Mg-Zr-Ni-Bi compound MgZrNi2Bi2 (I-42d, tetragonal), (110) face, 4.4 Å slab
functional: vdW-DF3-opt2
remark: doubtful: it includes the strain energy of another functional's geometry
surface energy: 1.17 J m⁻²

titanium selenide (Ti5Se4) (I4/m, tetragonal), (110) face, 13.6 Å slab
functional: PET-OMAD-S (machine-learned potential)
surface energy: 0.65 J m⁻²

Cu2AsSe2S(010) slab (Cmc2_1, orthorhombic), 11.0 Å slab
functional: r2SCAN+rVV10
remark: doubtful: it includes the strain energy of another functional's geometry
surface energy: 0.23 J m⁻²

L21 TiPd2Al(110) slab, 6.6 Å slab
functional: SOGGA
remark: doubtful: it includes the strain energy of another functional's geometry
surface energy: 1.76 J m⁻²

Zr3ZnIn2 (P4/mmm), (110) surface, 6.5 Å film
functional: PBEsol
surface energy: 1.53 J m⁻²

Ba-Pd-Ag compound BaPd2Ag4 (I4/mmm, tetragonal), (100) face, 3.5 Å slab
functional: HSE06
remark: doubtful: it includes the strain energy of another functional's geometry
surface energy: 0.91 J m⁻²

ScPt3Al2 (P63/mmc), (10-10) surface, 7.4 Å film
functional: PET-MAD-S 1.6 (machine-learned potential)
surface energy: 2.00 J m⁻²

ordered In0.5Al0.5Se(100) slab (P-1, triclinic), 14.8 Å slab
functional: r²SCAN
remark: doubtful: it includes the strain energy of another functional's geometry
surface energy: 0.48 J m⁻²

lanthanum yttrium sulfide (LaYS2) (R-3m, rhombohedral), (11-20) face, 3.9 Å slab
functional: MS-PBEl
remark: doubtful: it includes the strain energy of another functional's geometry
surface energy: 0.96 J m⁻²

Co6BSn2(111) slab (Fm-3m, cubic), 17.2 Å slab
functional: PBEsol
surface energy: 1.98 J m⁻²

Sc-Ni-Sn compound ScNiSn (Pnma, orthorhombic), (100) face, 6.6 Å slab
functional: PBEsol
surface energy: 1.68 J m⁻²

Ba3Al2GeSi(100) slab (Imm2, orthorhombic), 10.7 Å slab
functional: PBEsol
surface energy: 0.87 J m⁻²

SrCaAg2 (P4/mmm), (110) surface, 10.6 Å film
functional: LDA
remark: doubtful: it includes the strain energy of another functional's geometry
surface energy: 0.79 J m⁻²

CoIn2 (Fddd), (010) surface, 7.0 Å film
functional: r²SCAN
remark: doubtful
surface energy: 0.70 J m⁻²

lead tin sulfide (Pb2SnS3) (Pmmn, orthorhombic), (001) face, 11.8 Å slab
functional: r²SCAN
surface energy: 0.11 J m⁻²

PtPd5 (C2/m), (100) surface, 4.5 Å film
functional: MACE-MPA-0 (machine-learned potential)
surface energy: 1.36 J m⁻²